DFT results

Task: estimate the r2SCAN meta-GGA result for Co6Cu3AlIn2 (space group C2/m).
Answer: density of states within about 0.4 eV of the Fermi energy 0.566 states/eV per atom, spin polarization near the Fermi level -44.66 % and largest atomic spin magnetic moment 1.713 μB

Q: What does BEEF-vdW give for MgTi2O4 spinel (space group Fd-3m) (+2.4% [111] uniaxial strain, lateral dimensions fixed)?
A: The density of states within about 0.4 eV of the Fermi energy is 0.656 states/eV per atom.

Q: What does DFT (PBEsol) give for CsMnC3N3 (space group Fm-3m) (under uniaxial strain of -0.75% in the [111] direction)?
A: The density of states within about 0.4 eV of the Fermi energy is 0.233 states/eV per atom, the spin polarization near the Fermi level is -90.28 %, the largest atomic spin magnetic moment is 1.443 μB, the strain energy is 0.068 meV per atom and the uniaxial stress (tension positive) is -0.186 GPa.

Task: estimate the r²SCAN+SOC result for ordered Rh5Si0.5Ge2.5 (space group Pm).
Answer: density of states within about 0.4 eV of the Fermi energy 0.495 states/eV per atom

Task: estimate the HSE06 hybrid DFT result for Ba2Pd3As3 (space group Immm).
Answer: density of states within about 0.4 eV of the Fermi energy 0.255 states/eV per atom

Task: estimate the DFT (PBEsol) result for ordered Ta0.5Nb0.5Pt7 (space group P-1).
Answer: density of states within about 0.4 eV of the Fermi energy 0.814 states/eV per atom

Task: estimate the DFT (PBEsol) result for Pt4NiGa (space group Cmmm) (AFM stacking of FM (110) layers).
Answer: density of states within about 0.4 eV of the Fermi energy 0.881 states/eV per atom, largest atomic spin magnetic moment 0.203 μB and E − E(FM start) 7.26 meV per Ni atom

Task: estimate the r2SCAN meta-GGA result for TiCoSi (space group Pnma) (+2% [100] uniaxial strain, lateral dimensions fixed).
Answer: density of states within about 0.4 eV of the Fermi energy 0.706 states/eV per atom, strain energy 4.332 meV per atom and uniaxial stress (tension positive) 5.935 GPa

Task: estimate the HLE17 result for ordered Cu2Al0.5In0.5S3 (space group Cm) (under uniaxial strain of -1% in the [001] direction).
Answer: density of states within about 0.4 eV of the Fermi energy 0.563 states/eV per atom

Q: What does AM05+SOC give for Ba2MnNbO6 (space group Fm-3m) (FM state)?
A: The density of states within about 0.4 eV of the Fermi energy is 0.193 states/eV per atom, the largest atomic spin magnetic moment is 3.583 μB and the maximum on-site orbital magnetic moment (absolute value) is 0.014 μB.

Q: What does r2SCAN meta-GGA give for YTi3N4 (space group P63/mmc)?
A: The density of states within about 0.4 eV of the Fermi energy is 0.369 states/eV per atom, the shear modulus (VRH average) is 173.6 GPa, the Hill Young's modulus EH is 424.2 GPa, the second-order elastic constant C11 is 471.2 GPa, the second-order elastic constant C12 is 130.1 GPa and the second-order elastic constant C13 is 147.3 GPa.

Q: What does DFT-LDA give for TiMo3Se2Te6 (space group P3m1)?
A: The density of states within about 0.4 eV of the Fermi energy is 0.276 states/eV per atom.

Task: estimate the DFT-LDA result for Al3B3N5Sb (space group Cm).
Answer: density of states within about 0.4 eV of the Fermi energy 0.167 states/eV per atom

Q: What does r2SCAN meta-GGA give for NpSi2 (space group C2/c)?
A: The density of states within about 0.4 eV of the Fermi energy is 0.795 states/eV per atom and the largest atomic spin magnetic moment is 3.693 μB.

Q: What does DFT-LDA give for Zr2TiCrS8 (space group P-3m1)?
A: The density of states within about 0.4 eV of the Fermi energy is 0.337 states/eV per atom, the spin polarization near the Fermi level is 46.00 % and the largest atomic spin magnetic moment is 2.243 μB.

Q: What does DFT (PBEsol) give for Co2Ni3Pt3Al4 (space group Pm) (pressure: 10 GPa)?
A: The density of states within about 0.4 eV of the Fermi energy is 0.770 states/eV per atom, the spin polarization near the Fermi level is -16.84 % and the largest atomic spin magnetic moment is 0.759 μB.

Task: estimate the DFT (PBEsol) result for MgMn2Pt9 (space group P4/mmm).
Answer: density of states within about 0.4 eV of the Fermi energy 0.776 states/eV per atom, spin polarization near the Fermi level 22.13 % and largest atomic spin magnetic moment 3.683 μB

Task: estimate the HSE06 hybrid DFT result for MnFeCo3Ni3 (space group Cccm) (+2% biaxial strain parallel to (001)).
Answer: density of states within about 0.4 eV of the Fermi energy 0.255 states/eV per atom, spin polarization near the Fermi level -15.41 % and largest atomic spin magnetic moment 3.859 μB

Task: estimate the DFT (PBEsol) result for ordered Ta0.25Nb0.75N (space group Pmm2).
Answer: density of states within about 0.4 eV of the Fermi energy 0.205 states/eV per atom

Q: What does r2SCAN meta-GGA give for PbSnO3 (lead metastannate) (space group Fd-3m) (pressure: 6 GPa)?
A: The density of states within about 0.4 eV of the Fermi energy is 0.517 states/eV per atom.

Task: estimate the SCAN+rVV10 result for TaVAl6 (space group Cmmm).
Answer: density of states within about 0.4 eV of the Fermi energy 0.202 states/eV per atom

Task: estimate the DFT (PBEsol) result for Hf2Ta3Si4 (space group P21/c).
Answer: density of states within about 0.4 eV of the Fermi energy 0.340 states/eV per atom

Task: estimate the TM result for ZrTiVN4 (space group Cmc21).
Answer: density of states within about 0.4 eV of the Fermi energy 0.307 states/eV per atom

Q: What does DFT (PBEsol) give for ordered Hf0.5Ti0.5TaSi4 (space group P2) (under +6.75% shear between [001] and [010])?
A: The density of states within about 0.4 eV of the Fermi energy is 0.274 states/eV per atom, the strain energy is 20.44 meV per atom and the shear stress is 6.666 GPa.

Q: What does r2SCAN meta-GGA give for Nb17O47 (space group P2/m)?
A: The density of states within about 0.4 eV of the Fermi energy is 0.521 states/eV per atom.

Q: What does r2SCAN meta-GGA give for Mo4Al2CN (space group P-31m)?
A: The density of states within about 0.4 eV of the Fermi energy is 0.705 states/eV per atom.

Task: estimate the DFT-LDA result for 4H(a)-tantalum diselenide.
Answer: density of states within about 0.4 eV of the Fermi energy 0.678 states/eV per atom

Task: estimate the r2SCAN meta-GGA result for MnGa6 (space group Cmcm).
Answer: density of states within about 0.4 eV of the Fermi energy 0.273 states/eV per atom

Task: estimate the DFT (PBEsol) result for LaCuSb (space group P63/mmc).
Answer: density of states within about 0.4 eV of the Fermi energy 0.243 states/eV per atom

Task: estimate the DFT-LDA result for CuSn2Sb3 (space group Cm).
Answer: density of states within about 0.4 eV of the Fermi energy 0.216 states/eV per atom

Q: What does r²SCAN+rVV10 give for Pd3Ni3GeSi5 (space group P4mm) (under uniaxial strain of -2.4% in the [110] direction)?
A: The density of states within about 0.4 eV of the Fermi energy is 0.279 states/eV per atom, the strain energy is 6.149 meV per atom and the uniaxial stress (tension positive) is -6.268 GPa.

Q: What does DFT-LDA give for B2Sb4N3P3 (space group P3m1)?
A: The density of states within about 0.4 eV of the Fermi energy is 0.318 states/eV per atom.